DFT results

orthorhombic CoMoWTi (#44), lattice parameters set to TiNbMoCo values; DFT (r2SCAN); mean distance to the nearest neighbour: 2.666 Å; mean distance from the W site to its 14 nearest neighbours: 2.871 Å